Computed values

crystal; system; theory; remark; C IAO charge (ground state) [e]
SiO2 on the (0001) and (000-1) surfaces of 4H-SiC; "C atom (bonded to 1 C at 1.36 Å and 2 Si at 1.78 to 1.79 Å; bonded to the added C; 5.3 Å into the 4H-SiC from the interface at the C face (000-1) of 4H-SiC) at interstitial C (charge 0; spin moment 2 μB; 6.1 Å into the 4H-SiC from the interface at the C face (000-1) of 4H-SiC) in a stack"; hybrid DFT (HSE06); one small model of the interface; -0.61